Computed values

hexagonal Ga3NO3 in P6_3/m, no. 176, (0001) slab, film thickness 7.8 Å by HSE06@PBE -> calculated smallest direct gap 2.068 eV